Simulation summary

[r2SCAN meta-GGA] B2 CoGa (Pm-3m), Pd substituting for Co, 1 in 16: density of electronic states g(E) within roughly 0.4 eV on either side of the Fermi level = 0.505 states/eV per atom, spin polarization around the Fermi energy = 11.70 %, net spin magnetisation per cell = 8.18 μB, maximum site-projected spin moment = 0.860 μB
[r2SCAN meta-GGA] La8Bi4SbTe3 (R-3m), neutral La vacancy (next to 3 Bi and 3 Te), 32-atom cell: density of electronic states g(E) within roughly 0.4 eV on either side of the Fermi level = 0.298 states/eV per atom
[DFT (PBEsol)] Ba2TiNbO6 (Fm-3m), neutral Ti interstitial (Ti_{i}), 40-atom host supercell: density of electronic states g(E) within roughly 0.4 eV on either side of the Fermi level = 0.249 states/eV per atom
[HSEsol] Rb2NaHgF6 (Fm-3m), F-site O (OF), on 1 of 24 sublattice sites (remark: doubtful: the cell isn't fully relaxed): density of electronic states g(E) within roughly 0.4 eV on either side of the Fermi level = 0.240 states/eV per atom
[BLYP] Sr2Rh4Ga3Sn (P-4m2), neutral Sn-on-Ga antisite defect (SnGa) (4-fold site), 30-atom host supercell: density of electronic states g(E) within roughly 0.4 eV on either side of the Fermi level = 0.470 states/eV per atom
[OFR2] Ti2SnN (P63/mmc): density of electronic states g(E) within roughly 0.4 eV on either side of the Fermi level = 0.652 states/eV per atom
[DFT (PBEsol)] LaScAl2 (P4/mmm), Al-site Zn (ZnAl), with 25% zinc: density of electronic states g(E) within roughly 0.4 eV on either side of the Fermi level = 0.654 states/eV per atom
[HISS] ScCu6O8 (Fm-3m), neutral Cu vacancy (VCu), 30-atom host supercell: density of electronic states g(E) within roughly 0.4 eV on either side of the Fermi level = 0.327 states/eV per atom
[BEEF-vdW] HfZrInAl (P4mm), neutral Hf interstitial (Hf_{i}), 32-atom host supercell: density of electronic states g(E) within roughly 0.4 eV on either side of the Fermi level = 0.690 states/eV per atom
[DFT (PBEsol)] Fe2CoSn3 (Cmmm): density of electronic states g(E) within roughly 0.4 eV on either side of the Fermi level = 0.893 states/eV per atom, spin polarization around the Fermi energy = -43.62 %, maximum site-projected spin moment = 1.487 μB
[BLYP] NbIr3 (Pm-3m): density of electronic states g(E) within roughly 0.4 eV on either side of the Fermi level = 0.466 states/eV per atom
[AM05] AgSb3 (R-3m): density of electronic states g(E) within roughly 0.4 eV on either side of the Fermi level = 0.476 states/eV per atom